DFT results

Q: What does SOGGA give for SrCa3Ag3Pd [Pmm2] (remark: doubtful: it includes the strain energy of another functional's geometry)?
A: The energy of mixing from SrCa3Pd4 and SrCa3Ag4 in the P4/mmm structure is -3.434 meV/atom.